Calculated properties

We ran DFT-PBEsol on a neutral Al antisite on the Sb site (AlSb) (next to 1 Al and 3 Ga) in monoclinic ordered Ga0.5Al0.5Sb (space group Cm) ((11-20)-oriented, in-plane biaxial strain of -1%, supercell size 32 atoms) and found that its mean outward NN displacement Δr around the defect is -0.134 Å and its maximum host-atom displacement Δr_max is 0.155 Å.

When a neutral vacant Zn site (VZn) in rhombohedral ordered Cd0.5Zn0.5S (space group R3m) (28-site supercell) is calculated with DFT-PBEsol, the mean outward NN displacement Δr around the defect is 0.006 Å and the maximum host-atom displacement Δr_max is 0.199 Å.

We ran rVV10 on a neutral vacant Ge site (VGe) (site 1 of 2) in trigonal Ge2SbGaTe5 (space group P3m1) (36-site supercell) and found that its mean outward NN displacement Δr around the defect is -0.046 Å and its maximum host-atom displacement Δr_max is 0.624 Å.

We ran DFT-PBE on a neutral Sb antisite on the As site (SbAs) in orthorhombic Ga3InAs2Sb2 (space group Amm2) (32-site supercell) and found that its mean outward NN displacement Δr around the defect is 0.126 Å and its maximum host-atom displacement Δr_max is 0.135 Å.